DFT results

Within r²SCAN, Na3O3Sb (I-43m, No. 217) is found to have a density-of-states mass of the electrons of 13.04 mₑ, an electron mass in the lightest direction of 6.19 mₑ, an electron mass in the heaviest direction of 6.19 mₑ, an electrons' distance to the next band at their edge of 0.12 eV, a density-of-states mass of the holes of 18.60 mₑ and a hole mass in the lightest direction of 6.62 mₑ.
AgCuI2 (P4/nmm, No. 129) was studied in r²SCAN, where its density-of-states mass of the electrons equals 0.27 mₑ, its electron mass in the lightest direction equals 0.27 mₑ, its electron mass in the heaviest direction equals 0.32 mₑ, its electrons' distance to the next band at their edge equals 1.83 eV, its density-of-states mass of the holes equals 3.03 mₑ and its hole mass in the lightest direction equals 0.96 mₑ.
GeO3Sn (R-3, No. 148) was studied in r²SCAN, where its density-of-states mass of the electrons equals 3.62 mₑ, its electron mass in the lightest direction equals 0.77 mₑ, its electron mass in the heaviest direction equals 2.73 mₑ, its electrons' distance to the next band at their edge equals 1.09 eV, its density-of-states mass of the holes equals 0.65 mₑ and its hole mass in the lightest direction equals 0.35 mₑ.
scheelite-type lanthanum arsenate was studied in r²SCAN, where its density-of-states mass of the electrons equals 1.13 mₑ, its electron mass in the lightest direction equals 1.09 mₑ, its electron mass in the heaviest direction equals 1.25 mₑ, its electrons' distance to the next band at their edge equals 0.67 eV, its density-of-states mass of the holes equals 11.77 mₑ and its hole mass in the lightest direction equals 6.16 mₑ.
Within r2SCAN+rVV10, orthorhombic distrontium silicide is found to have a density-of-states mass of the electrons of 0.34 mₑ, an electron mass in the lightest direction of 0.14 mₑ, an electron mass in the heaviest direction of 0.62 mₑ, an electrons' distance to the next band at their edge of 0.83 eV, a density-of-states mass of the holes of 1.60 mₑ and a hole mass in the lightest direction of 0.46 mₑ.
Within r²SCAN, PbV2O6 (C2/m) is found to have a density-of-states mass of the electrons of 12.23 mₑ, an electron mass in the lightest direction of 4.24 mₑ, an electron mass in the heaviest direction of 26.27 mₑ, an electrons' distance to the next band at their edge of 0.34 eV, a density-of-states mass of the holes of 5.00 mₑ and a hole mass in the lightest direction of 1.83 mₑ.
LiP3Si2 (Cc, No. 9) was studied in r²SCAN, where its density-of-states mass of the electrons equals 0.44 mₑ, its electron mass in the lightest direction equals 0.16 mₑ, its electron mass in the heaviest direction equals 0.83 mₑ, its electrons' distance to the next band at their edge equals 1.13 eV, its density-of-states mass of the holes equals 1.44 mₑ and its hole mass in the lightest direction equals 0.30 mₑ.
sulvanite-type copper niobium sulfide was studied in r2SCAN+rVV10, where its density-of-states mass of the electrons equals 2.69 mₑ, its electron mass in the lightest direction equals 1.24 mₑ, its electron mass in the heaviest direction equals 1.24 mₑ, its electrons' distance to the next band at their edge equals 0.69 eV, its density-of-states mass of the holes equals 2.15 mₑ and its hole mass in the lightest direction equals 0.95 mₑ.
Ba2O6TeZn (R-3m, No. 166) was studied in r²SCAN, where its density-of-states mass of the electrons equals 0.40 mₑ, its electron mass in the lightest direction equals 0.34 mₑ, its electron mass in the heaviest direction equals 0.62 mₑ, its electrons' distance to the next band at their edge equals 1.83 eV, its density-of-states mass of the holes equals 7.17 mₑ and its hole mass in the lightest direction equals 2.10 mₑ.
AuS2Y (P-42_1m, No. 113) was studied in r²SCAN, where its density-of-states mass of the electrons equals 0.33 mₑ, its electron mass in the lightest direction equals 0.34 mₑ, its electron mass in the heaviest direction equals 0.35 mₑ, its electrons' distance to the next band at their edge equals 1.25 eV, its density-of-states mass of the holes equals 1.01 mₑ and its hole mass in the lightest direction equals 0.62 mₑ.
Within r2SCAN+rVV10, Ge3MnTe4 (R3m, No. 160) is found to have a density-of-states mass of the electrons of 0.92 mₑ, an electron mass in the lightest direction of 0.23 mₑ, an electron mass in the heaviest direction of 0.26 mₑ, an electrons' distance to the next band at their edge of 0.57 eV, a density-of-states mass of the holes of 0.33 mₑ and a hole mass in the lightest direction of 0.15 mₑ.
Sr2GaTaO6 (I4/m) was studied in r2SCAN+rVV10, where its density-of-states mass of the electrons equals 3.15 mₑ, its electron mass in the lightest direction equals 1.06 mₑ, its electron mass in the heaviest direction equals 1.98 mₑ, its electrons' distance to the next band at their edge equals 0.00 eV, its density-of-states mass of the holes equals 6.55 mₑ and its hole mass in the lightest direction equals 1.13 mₑ.
double perovskite Cs2AgSbCl6 (Fm-3m) was studied in r²SCAN, where its density-of-states mass of the electrons equals 0.908 mₑ, its electron mass in the lightest direction equals 0.366 mₑ, its electron mass in the heaviest direction equals 0.366 mₑ, its electrons' distance to the next band at their edge equals 2.08 eV, its density-of-states mass of the holes equals 1.316 mₑ and its hole mass in the lightest direction equals 0.479 mₑ.
Within r2SCAN+rVV10, BaLaCrS4 (I4mm) is found to have a density-of-states mass of the electrons of 1.22 mₑ, an electron mass in the lightest direction of 0.35 mₑ, an electrons' distance to the next band at their edge of 0.74 eV, a density-of-states mass of the holes of 6.18 mₑ, a hole mass in the lightest direction of 1.10 mₑ and a hole mass in the heaviest direction of 2.98 mₑ.
As3Ca3Cu2Li (Amm2, No. 38) was studied in r²SCAN, where its density-of-states mass of the electrons equals 0.18 mₑ, its electron mass in the lightest direction equals 0.16 mₑ, its electron mass in the heaviest direction equals 0.30 mₑ, its electrons' distance to the next band at their edge equals 0.76 eV, its density-of-states mass of the holes equals 0.31 mₑ and its hole mass in the lightest direction equals 0.12 mₑ.
MgN2Zr (I4_1/amd, No. 141) was studied in r²SCAN, where its density-of-states mass of the electrons equals 0.40 mₑ, its electron mass in the lightest direction equals 0.21 mₑ, its electron mass in the heaviest direction equals 1.51 mₑ, its electrons' distance to the next band at their edge equals 2.16 eV, its density-of-states mass of the holes equals 1.30 mₑ and its hole mass in the lightest direction equals 0.52 mₑ.